Simulation summary

* Ta2V2C3 in P-1: AM05 N(E) within ~0.4 eV of EF 0.488 states/eV per atom
* TiAl3-type Pd3In in I4/mmm, substitutional nickel impurity at the indium site, substituted fraction x = 1/8: r2SCAN N(E) within ~0.4 eV of EF 0.646 states/eV per atom, spin polarization P close to the Fermi level -8.14 %, net spin magnetisation per cell 1.665 Bohr magnetons, highest spin magnetic moment among all atomic sites 1.301 Bohr magnetons
* Sc2TeSe in R-3m, neutral tellurium monovacancy, 28-site supercell: HSE06 N(E) within ~0.4 eV of EF 0.486 states/eV per atom
* CaCr2B6 in Immm, neutral boron monovacancy (site 1 of 2), 27-site supercell: v2-sregTM N(E) within ~0.4 eV of EF 0.410 states/eV per atom
* V2FeIr9 in P4/mmm: r2SCAN (remark: not the ground state) N(E) within ~0.4 eV of EF 0.641 states/eV per atom, spin polarization P close to the Fermi level 12.29 %, highest spin magnetic moment among all atomic sites 3.316 Bohr magnetons
* Ag2MoBr6, nanosheet: LDA N(E) within ~0.4 eV of EF 0.488 states/eV per atom, spin polarization P close to the Fermi level 71.92 %, highest spin magnetic moment among all atomic sites 1.828 Bohr magnetons
* Ba3In2BiSb3 in Cm: r2SCAN N(E) within ~0.4 eV of EF 0.190 states/eV per atom, mixing energy relative to Ba3In2Bi4 and Ba3In2Sb4 in the C2/m structure 0.453 meV atom⁻¹
* La2NiN2 in I4/mmm, substitutional carbon impurity at the nitrogen site, substituted fraction x = 1/10: HSEsol (remark: doubtful: the average over energy may be far from the value at the Fermi level itself, and can even change the other way) N(E) within ~0.4 eV of EF 0.227 states/eV per atom
* layered perovskite Sr2RuO4, substitutional sodium impurity at the strontium site, substituted fraction x = 1/10: vdW-DF2 N(E) within ~0.4 eV of EF 0.496 states/eV per atom
* VMoS3Se in Cm: PBEsol N(E) within ~0.4 eV of EF 0.354 states/eV per atom, spin polarization P close to the Fermi level -18.45 %, highest spin magnetic moment among all atomic sites 0.609 Bohr magnetons
* LaTa2Ge2C in P4/mmm: r2SCAN N(E) within ~0.4 eV of EF 0.515 states/eV per atom
* Mg3Ru2Ga3 in P-62m: r2SCAN+rVV10 N(E) within ~0.4 eV of EF 0.455 states/eV per atom